Formula  System  Method  Remark  log₁₀(r(TiN(100))/r(Si3N4)), T = 150 °C  log₁₀(r(TiN(100))/r(Si3N4)), T = 250 °C  log₁₀(r(TiN(100))/r(Si3N4)), T = 350 °C
bare TiN(100) surface relative to an amorphous Si3N4 surface with NH2 and NH densities of 4.3 and 4.3 nm⁻²  initial uptake of RuO4 after the inhibitor 1,2,4-triazole (100 Pa; a full layer wherever it stays), precursor at 10 Pa  transition-state theory on optB88-vdW//r2SCAN+rVV10 (no better than guessing on published processes)  r2SCAN+rVV10 missed its lab check on sticking probabilities; first steps on ideal surfaces, not a film's selectivity; one patch of a glass that a learned potential made; the slab has a lower form; this approach missed its lab check on selectivity; uptake on TiN(100) is rough  -8.2  -6.4  -3.4